Compound, Case, Theory, Remark, Result
alpha-aluminum(III) oxide, "hydrogen-silicon pair (Hᵢ–Si(Al)), in its lowest form at each charge", r2SCAN meta-GGA, not checked against measurements, "relaxation volume (charge -1, Fermi level at the valence band top) 10.1 Å³; relaxation volume (charge -1, Fermi level at the conduction band bottom) 2.2 Å³"
gas-phase dissociation BMe2(OH) → BMe2 + OH, -, r2SCAN-D4//ωB97X-D3(BJ), not checked against measurements, bond dissociation energy at 0 K 6.11 eV
wurtzite GaN with Y on 33.3% of the cation sites, "(0001) film at +3% biaxial strain, one quasi-random Ga32Y16N48 cell", r2SCAN+rVV10, -, volume per cation site 27.21 Å³; c/a ratio 1.466; mean internal parameter u 0.4050; mean in-plane stress (positive if tensile) 6.8 GPa
decomposition of surface-bound Ni(CH₂CHCH₂) to Ni* and CH₂CHCH₂* on Si-terminated NiSi₂ (111), -, r2SCAN+rVV10//rev-vdW-DF2, the same calculation in rev-vdW-DF2 missed its lab check; the saddle is mainly another motion than the bond's breaking, activation barrier from the adsorbed reactant 0.98 eV
fluorosilicate glass (SiOF) with 7% F (modelled as Si36F8O68), "reaction Si-O + HCl → Si-Cl + H-O of one molecule with one Si-O bond, at one 1.6 Å bond picked as typical, with the attacked Si bonded to 3 O and 1 F, and the leaving O to 2 Si at an angle of 136° to the bond", r2SCAN+rVV10, the glass is a bond-switching model, zero-point correction to the energy of the molecule beside the bond before it reacts (relative to the free gas and the empty glass) 0.08 eV; zero-point correction to the reaction energy (from the free gas and the empty glass) 0.13 eV
thiophene adsorbed on bare W(110), "coverage 0.88 per nm², intact", rev-vdW-DF2, "the same calculation in r2SCAN+rVV10 missed its lab check; at best metastable, as a reacted form is lower in r2SCAN+rVV10", adsorption energy (negative if bound) -2.76 eV
neutral K atom interacting with a neutral W atom in vacuum, "lowest electronic state found, the interaction energy over the bare nuclei's repulsion", scalar-relativistic r2SCAN, "not checked against measurements; lacks spin-orbit coupling, which matters here", screening function (1 Å apart) 0.00711; screening function (1.1 Å apart) 0.00508; screening function (1.2 Å apart) 0.00365; screening function (1.3 Å apart) 0.00265; screening function (1.4 Å apart) 0.00192; screening function (1.5 Å apart) 0.00140
elementary step SiFI* → SiF* + I* at the Ni/Si-terminated (111) surface of NiSi, -, harmonic transition-state theory on optB88-vdW//rev-vdW-DF2, the same calculation in rev-vdW-DF2 missed its lab check on barriers; the surface itself rearranges; an adsorbate has partly split; the saddle has no imaginary mode on a rigid slab; the saddle is mainly another motion than the bond's breaking, log10 of the forward rate constant in s⁻¹ (200 °C) 10.5; log10 of the forward rate constant in s⁻¹ (300 °C) 10.8; log10 of the forward rate constant in s⁻¹ (400 °C) 11.0
gaseous CH3CHCHCH2, -, ωB97M-V//ωB97X-D3(BJ), not checked against measurements, adiabatic ionization energy 7.32 eV
amorphous InGaZnO4, "Ga atom (neighbours O at 1.84, 1.84 and 1.85 Å; nearest metal Ga at 2.98 Å; 1.76 Å from the defect) with the most spin in its sphere at an O vacancy (charge +1; the missing O was bonded to 2 Ga and 1 Zn; nearest metals Ga at 1.8 Å, Ga at 1.8 Å, Zn at 2.4 Å, Ga at 3.9 Å and In at 3.9 Å)", HSE06 on r2SCAN geometries, a learned potential made the glass; this form is never the stable one in HSE06, net s spin on the atom (in its PAW sphere) 0.046 electrons; net p spin on the atom (in its PAW sphere) 0.079 electrons; net d spin on the atom (in its PAW sphere) 0.013 electrons
amorphous Ta₂O₅ with 4.7×10¹⁴ OH/cm², "butanethiol adsorbed, 1.27 nm² cell", optB88-vdW//r2SCAN+rVV10, not checked against measurements; one patch of a glass that a learned potential made; the slab has a lower form, molecular adsorption energy (negative if bound) -1.41 eV
amorphous-phase Ga₂O₃, "O atom (neighbours Ga at 1.83 Å (which has 4 O), Ga at 1.84 Å (4 O), Ga at 1.86 Å (4 O); 2.45 Å from the defect) at an O vacancy holding one H (charge +1; as H on metal; the missing O was bonded to 3 Ga; nearest metals Ga at 1.8 Å, Ga at 1.8 Å, Ga at 2.6 Å, Ga at 3.1 Å and Ga at 3.4 Å)", LAK on r2SCAN geometries, such values missed their lab check; a learned potential made the glass, quadrupole coupling C_Q of ¹⁷O 5.67 MHz; field-gradient asymmetry η 0.52
the reaction Rh(CH2CHCHCH2)Cp(g) + 1/2 CH3CH(CH3)OH(g) → Rh(s) + CpH(g) + 1/2 CH3C(CH2)OH(g) + CH2CHCHCH2(g), -, r2SCAN+rVV10//rev-vdW-DF2, "this method missed its lab check, putting depositions too far uphill", electronic reaction energy 0.67 eV; reaction free energy with each gas at 1 bar (200 °C) -0.29 eV; reaction free energy with each gas at 1 bar (300 °C) -0.48 eV; reaction free energy with each gas at 1 bar (400 °C) -0.66 eV
rutile-phase TiO₂ doped substitutionally with 1 Ga in place of Ti and interstitially with 1 H per 16 formula units, "lowest arrangement found, stress-free, space group P1, the ideal rutile cell's axes a ≤ b", DFT (PBEsol), the same calculation in PBEsol on the r2SCAN+rVV10 structure missed its lab check; the rutile cell can't hold a distortion that may lower it, optical permittivity along a 6.80; optical permittivity along b 6.87; optical permittivity along c 8.22
rs-Al₀.₈₃Sc₀.₁₇N with 4.17 cation% Lu, "stress-free, one quasi-random Al38Sc8Lu2N48 cell", DFT (PBEsol), not checked against measurements, lattice constant a 4.169 Å
amorphous In-Ga-Zn oxide (In:Ga:Zn = 1:3:2), "Ga atom (bonded to 5 O at 1.89 to 2.03 Å), defect-free, quenched sample 5", HSE06 on r2SCAN geometries, such values missed their lab check; a learned potential made the glass, quadrupole coupling C_Q of ⁷¹Ga 20.2 MHz